Computed values

Re diffusion in bulk hcp Ru was studied in RPBE (remark: the same calculation in r2SCAN missed its lab check), where its ΔE_sub of Re relative to the most stable Re state there equals 0.00 eV and its energy of the Re–vacancy complex on Ru sites above the most stable Re configuration there equals 2.67 eV. Within HSE06 on r²SCAN geometries, an O atom (bonded to 1 Ga and 2 Zn; 3.55 Å from the defect) at an O vacancy (charge +2; the missing O was bonded to 2 Ga and 1 Zn; nearest metals Ga at 2.0 Å, Ga at 2.1 Å, Zn at 2.5 Å, Ga at 3.3 Å and Ga at 3.4 Å) in amorphous Ga-Zn oxide (Ga:Zn = 1:1) (remark: such values missed their lab check; a learned potential made the glass) is found to have a ¹⁷O C_Q of 5.17 MHz. Within PBEsol on HSE06 geometries, silicon on the hafnium site adjacent to sulfur on the oxygen site in m-HfO2 (charge +1, spin 1/2, on the O site with 4 Hf at a mean 2.20 Å, about C1 symmetry, nucleus: O with 3 Hf at 2.12 to 2.19 Å and 1 S at 2.35 Å, 2.35 Å from the atom with the most spin) (remark: this charge is never the stable one) is found to have an isotropic ¹⁷O hyperfine constant A_iso of -58.2 MHz, a ¹⁷O anisotropic hfi parameter (A∥ − a)/2 of -50.7 MHz, a quadrupolar coupling constant χ of oxygen-17 of -4.40 MHz and a spin density integrated over the atom's Voronoi cell of 0.322 electrons. A vacant nitrogen site adjacent to magnesium on the boron site in cubic BN (charge -1, spin 1/2, about Cs symmetry, nucleus: Mg with 3 N at 1.93 to 1.95 Å, part of the defect, 2.28 Å from the atom with the most spin) was studied in HSE06 (remark: the isotropic part lacks core polarization), where its smallest-magnitude principal value of the ²⁵Mg hyperfine tensor equals 3.87 MHz, its principal value of A(²⁵Mg) with the second-largest magnitude equals 4.02 MHz and its largest-magnitude ²⁵Mg A-tensor eigenvalue equals -5.27 MHz.